Calculated properties

r2SCAN run on K atom dissolved interstitially in amorphous Ti42Si8N50, geometry-optimized from the largest cavities, site average (remark: this method missed its lab check; a learned potential made the glass; other atoms move most in some hops; single hops understate the barrier to diffusion) finished: barrier of the easiest single hop = 2.71 eV, solution energy at the easiest hop's saddle (against bulk K) = 3.61 eV
CCSD(T)//ωB97X-D3(BJ) run on the gas-phase dissociative ionization e⁻ + BMe2(CH2Ph) → BMe(CH2Ph) + CH3⁺ + 2 e⁻ (remark: not checked against measurements) finished: thermochemical threshold energy at 0 K = 14.23 eV
HSE06 run on Ge on Si's site near the interface of SiO2 on Si0.5Ge0.5(001) strained to Si, 1.2 Å into the amorphous SiO2 from interface 1, at a site bonded to 4 O (remark: one site in one model) finished: net spin moment (charge state 0) = 0.00 μB, length of the Ge atom's shortest bond, to O (charge state 0) = 1.721 Å, intrinsic atomic orbital (IAO) charge of the Ge atom (charge state 0) = 1.70 e
RPBE run on Mn substituting for Si at the (101) twin boundary in MnP-type NiSi, 0.99 solute atoms per nm² (remark: not checked against measurements; a lower structure may exist) finished: segregation energy from the same sort of site in bulk NiSi (negative if bound) (most stable site) = -0.36 eV
r2SCAN run on F-43m AlP containing 3.8×10²⁰ cm⁻³ of Sn_Al defects (1.56% of Al sites), periodic dopants in the neutral charge state, lattice vectors of the r2SCAN-relaxed undoped host, spin-orbit effects omitted (remark: not checked against measurements) finished: calculated band gap of the undoped host = 1.933 eV
optB88-vdW//rev-vdW-DF2 run on Ir(100) with adsorbed CHCCCO (remark: the same calculation in rev-vdW-DF2 missed its lab check) finished: formation energy (against CH4(g), H2O(g) and H2(g)) = 4.98 eV
CCSD(T)//ωB97X-D3(BJ) run on bimolecular gas-phase abstraction step CF3 + SiH2I2 → CHF3 + SiHI2 (remark: the same calculation in ωB97M-V missed its lab check on activation energies; its basis overbinds saddles with such heavy atoms, so the barrier is probably too low) finished: activation enthalpy at 298 K (from separated reactants, doublet path) = 16.7 kJ/mol
r2SCAN run on amorphous In2O3, H atom (of a hydroxyl; nearest O at 0.992 and 1.74 Å; its O has In at 2.15 Å (which has 6 O), In at 2.25 Å (6 O), In at 2.27 Å (6 O)) at interstitial H (charge +1; as a hydroxyl; nearest metals In at 2.6 Å, In at 2.6 Å, In at 2.6 Å, In at 2.7 Å and In at 2.8 Å) (remark: such values missed their lab check, which had only other elements; a learned potential made the glass) finished: quadrupole coupling C_Q of ²H = 0.211 MHz, field-gradient asymmetry η = 0.04
r²SCAN+rVV10 + harmonic transition-state theory on rescaled r²SCAN geometries and vibrations run on trigonal W2C (tungsten carbide) (space group P-31m), N hopping between interstitial positions, N on the C site with that C atom displaced, fastest direction, in the (001) plane, 1 bar each of NH3 and H2, dilute limit, no compound formation (remark: not checked against measurements; the lowest interstitial has a host atom off its site, which may take a high barrier to reach; in the undisturbed crystal it would dissolve less, bind to vacancies more strongly and perhaps move faster; one saddle of the network is mostly a move of host atoms, with an assumed prefactor; reaching this path from the most stable site may cost more) finished: log10 of the permeability in atoms/(m s) (100 °C) = -10.6, log10 of the permeability in atoms/(m s) (400 °C) = 4.3, log10 of the permeability in atoms/(m s) (800 °C) = 11.4
HSE06 on r²SCAN geometries run on rearranged form of fluorinated wurtzite ZnO(10-10), with F, recoil ejection of Zn from the surface, surface-normal outward recoil, Zn with 4 Zn-F / 1 Zn-O bonds to the surface, 1.34 Å below the topmost atom, lateral cell 1.34 nm², 0 K (remark: not checked against measurements) finished: frozen-atom removal energy (to take neutral Zn far away with every atom frozen) = 9.44 eV
r²SCAN+rVV10 run on bare β-Si3N4(10-10), surface N atom (bonded to 4 Si; 1.9 Å below the adsorbate-free surface's top heavy atom; one of 3 alike) beside intact adsorbed SiMe3(NMe2), coverage 0.76 per nm² (remark: a bond of the surface opens) finished: shortest bond length N-Si = 1.85 Å, longest bond length N-Si = 2.08 Å
rev-vdW-DF2 run on atomic S on the Pd(100) surface, 1.6 S atoms/nm², most stable site finished: height of S above the clean surface's top atoms = 1.24 Å, distance from S to the nearest Pd = 2.31 Å, Bader charge of S = -0.16 e
r²SCAN with HSE06 band edges run on rhombohedral BaTiO3, Na(i), at the chemical-potential limit giving the lowest formation energy, Δμ(Na) = 0 eV (elemental reference) (remark: a lower state may be missing; not checked against measurements) finished: formation energy with Fermi level at valence band top (charge +1) = -0.18 eV, formation energy with Fermi level in mid gap = 1.80 eV
DD-PBE0 on HSE06 geometries run on baddeleyite-type HfO2, Ca(Hf)-N(O), charge +1, spin 1, on the O site with 3 Hf at a mean 2.08 Å, about C1 symmetry, nucleus: Ca with 6 O at 2.14 to 2.43 Å and 1 N at 2.37 Å, part of the defect, 2.37 Å from the atom with the most spin (remark: the isotropic part lacks core polarization) finished: isotropic ⁴³Ca hyperfine coupling a = 0.08 MHz, axial ⁴³Ca hyperfine coupling b (A∥ = a + 2b) = -0.91 MHz
HSE06 at r²SCAN's lattice run on cubic Sc2O3, N(O)-v(Sc), charge 0, C1 symmetry, local vibrational mode: the only one, mainly a stretch of O-N (remark: its lab check passed, but had no case like this) finished: harmonic wavenumber = 1527 cm-1
PBEsol on rescaled r²SCAN geometries run on one additional N atom incorporated in an amorphous Ta75Si25 matrix, single cell, highest saddle along the lowest-barrier percolating path, neighbours Ta at 1.93, 1.95, 2.03, 2.38 Å, no ZPE (remark: not checked against measurements; for H in metallic glasses such barriers are mostly above the measured ones; a learned potential made the glass) finished: activation energy of permeation (per atom, from N2 gas) = -0.34 eV, activation energy of diffusion = 2.64 eV
rev-vdW-DF2 run on bare tetragonal SrTiO3(001), TiO2-ended, ordered monolayer of the alcohol C10H5F17O (R-OH → RO* + H*, R = 1H,1H,2H,2H-perfluorodecyl, H* on a surface anion), 3.3 molecules per square nanometre, with 1 in the computational cell (remark: this kind of calculation missed its lab check; such tilts were far too large) finished: tilt of the tails from the surface normal = 41 degrees
G₀W₀@r²SCAN + r²SCAN+rVV10 relaxation energies run on Ge4SeS3 (space group P-1), interstitial Mo, an ordered alloy (remark: a lower state may be missing; less sure for a partly filled d or f shell; not converged with the cell's size; not checked against measurements) finished: transition level above valence band (+2/0) = 0.90 eV, transition level above valence band (0/-2) = 1.29 eV
DD-PBE0 run on V_O in amorphous In-Zn-O (In:Zn = 2:1 at. ratio) (remark: a learned potential made the glass; not checked against measurements) finished: standard deviation over sites of the lowest single-hop barrier (charge +2, the vacancy moves) = 0.23 eV
r²SCAN+rVV10 run on one Cl atom on free-standing graphene with a divacancy whose 4 rim atoms are replaced by N (remark: r2SCAN+rVV10 missed the one such barrier measured; a lower site may be missing; the atom probably desorbs more easily than it passes) finished: barrier to pass through the sheet from where it lands = 3.05 eV
HSE06-D3(BJ)//r²SCAN+rVV10 run on clean cation-polar (A) InP(111)-2×2 surface, reaction H2S(g) → SH* + H* (dissociative adsorption; SH goes to the In atom and H to the P atom) at two bonded surface atoms (bare In and bare P), 1.80 nm² slab cell (remark: not checked against measurements) finished: adsorption energy before reaction (negative if bound) = -0.49 eV, reaction energy (from the separated reactants to the product) = -1.08 eV
DD-PBE0 on HSE06 geometries run on wurtzite AlN (space group P63mc), Hf(Al)-Zr(Al), charge 0, spin 1, about Cs symmetry, nucleus: Al with 4 N at 1.85 to 1.89 Å, 3.23 Å from the atom with the most spin, mean of 2 alike (remark: the ground state is unsure) finished: quadrupole coupling eQVzz/h of ²⁷Al = 2.50 MHz, net spin on the atom (in its Voronoi cell) = 0.009 electrons
binary-encounter-Bethe (BEB) theory on G0W0 levels//ωB97X-D3(BJ) run on gaseous SbMe2(OSiMe3), name: dimethyl(trimethylsiloxo)antimony (remark: not checked against measurements) finished: electron-impact ionization rate coefficient (Maxwellian electrons, kT = 2 eV) = 7.3e-16 m³/s, electron-impact ionization rate coefficient (Maxwellian electrons, kT = 3 eV) = 5.7e-15 m³/s, electron-impact ionization rate coefficient (Maxwellian electrons, kT = 5 eV) = 3.7e-14 m³/s, electron-impact ionization rate coefficient (Maxwellian electrons, kT = 10 eV) = 1.9e-13 m³/s
PBEsol on r²SCAN geometries run on hexagonal Ta2AlC (tantalum aluminum carbide) (space group P63/mmc), Cd(Ta) (remark: not checked against measurements) finished: solution energy (against bulk Cd and bulk Ta) = 3.41 eV